Simulation summary

We ran DFT-r2SCAN on the (100) surface of Bi12GeO20 (I23) (ending in half a plane of O over 2 O, from the bulk band edges) and found that its electron affinity is 2.0 eV.

When a Ruddlesden-Popper Sr₃Fe₂O₆(101) slab (I4/mmm, No. 139) (top layer FeO, then O, from the bulk band edges) is calculated with r²SCAN+U, the electron affinity is 2.4 eV.